DFT results

Task: estimate the DFT-PBEsol result for monoclinic (P21/c) ZrO2 with Se on 6.25% of the anion sites (stress-free, Zr32O60Se4 cell) (remark: not checked against measurements).
Answer: shortest lattice parameter of the pseudocubic cell 5.222 Å, intermediate edge length of the pseudocubic cell 5.258 Å and largest pseudocubic lattice parameter 5.297 Å

Q: What does r²SCAN+rVV10 on r²SCAN geometries give for the recoil ejection of F from the surface of initially bare TiN(100), then modified (added F: 2.8 per nm²) (kick along the outward normal to the F atom, which has 1 F-Ti bond to the surface and is outermost, 0.71 nm² cell at 0 K) (remark: not checked against measurements)?
A: The energy to remove a neutral F atom to infinity without relaxation is 6.16 eV.

Task: estimate the harmonic transition-state theory on r²SCAN+rVV10//rev-vdW-DF2 result for the reaction RuCp2* → Ru(cyclo[CCHCHCHCH])(Cp)* + H* on Ru(0001) precovered with 10.1 H per nm² (1.59 nm² cell) (remark: the same calculation in rev-vdW-DF2 missed its lab check on clean surfaces' barriers; the search may have missed a lower arrangement of the layer; may be too fast, as any rise to the separated fragments isn't counted).
Answer: log10 of the forward rate coefficient in s⁻¹ at 200 °C 12.7, log10 of the forward rate coefficient in s⁻¹ at 300 °C 12.7 and log10 of the forward rate coefficient in s⁻¹ at 400 °C 12.7

Q: What does DFT-r2SCAN give for S on an interfacial Si site (coherent interface, C54 TiSi2(001) / O-terminated α-quartz SiO2(0001)) (most stable site, one solute atom per 0.59 nm², matched at 1:1 surface cells, rotated by 0.1°, SiO2 strained by -2.9% and -3.4%, with a the shortest axis and c the longest) (remark: an idealized interface, with no sites tried inside the SiO2)?
A: The nearest Ti neighbour distance from the S solute is 2.54 Å, the nearest Si neighbour distance from the S solute is 2.77 Å, the nearest O neighbour distance from the S solute is 3.35 Å, the Bader charge on the S solute atom is -1.08 e and the Voronoi cell volume of the S solute is 19.2 Å^3.